Computed values

- AuAgCu$_{2}$ (Pmmm, orthorhombic), neutral silver-on-copper antisite defect, 32-atom supercell: r2SCAN+SOC average DOS within approximately ±0.4 eV of the Fermi level 0.264 states/eV per atom
- TiPdNi$_{2}$Ge$_{2}$ (P4mm, tetragonal), gallium dopant on a germanium site (next to 4 Ni, 4 Pd and 1 Ti), substituted fraction x = 1/8: DFT-r2SCAN substitution energy E$_{sub}$ 0.00 eV
- (10$\bar{1}$1)-oriented Li$_{2}$SrAg$_{2}$P$_{2}$ surface (R$\bar{3}$m, rhombohedral), slab thickness = 7.4 Å: DFT-HSE06 theoretical VBM–CBM gap 0.85 eV
- (100)-oriented Sc$_{2}$V$_{3}$O$_{8}$ surface (C2/m, monoclinic), slab thickness = 9.9 Å: DFT-r2SCAN average nearest-neighbor distance 1.936 angstrom, z$_{max}$ − z$_{min}$ of the slab's atomic positions 8.589 angstrom, shortest interatomic distance d$_{min}$ 1.885 angstrom
- Pd8Al (I4/mmm), (001) surface, 5.8 Å film: SG4 theoretical VBM–CBM gap 0.00 eV
- (010)-oriented K$_{5}$H$_{3}$F$_{2}$ surface (C2/m, monoclinic), slab thickness = 7.7 Å: DFT-PBEsol ionization energy 3.43 eV
- TaMoW$_{2}$B$_{2}$ (Cmmm, orthorhombic): r2SCAN+SOC (remark: doubtful: it includes the strain energy of another functional's geometry) alloy formation enthalpy from the P4/mbm parent compounds TaWB and MoWB -7.188 meV per atom
- (11$\bar{2}$0)-oriented Ag$_{2}$Cu$_{7}$ surface (P$\bar{3}$1m, trigonal), slab thickness = 4.6 Å: DFT-PBEsol average DOS within approximately ±0.2 eV of the Fermi level 0.389 states/eV per atom
- IrGe$_{2}$ (Fm$\bar{3}$m, cubic): PET-OMAD-S (machine-learned potential) arithmetic mean of the Voigt and Reuss shear moduli 27.91 GPa, E$_{Hill}$ 79.15 GPa, C$_{11}$ 201.3 GPa, C$_{12}$ 140.7 GPa, C$_{44}$ 26.42 GPa, ν (Hill average) 0.418
- 2H-WS$_{2}$, sheet, layer number N = 1: r2SCAN+rVV10 (remark: doubtful) hole eff. mass (directional harmonic avg.) 0.394 m0
- Nb$_{2}$Si$_{3}$C$_{5}$ (P3m1, trigonal), nitrogen dopant on a carbon site (site 3 of 5), substituted fraction x = 1/20: DFT-r2SCAN average DOS within approximately ±0.4 eV of the Fermi level 0.315 states/eV per atom
- NiHfAs2 (Pnma): DFT-PBEsol (remark: without LO-TO splitting) highest optical phonon frequency at Γ 259 cm⁻¹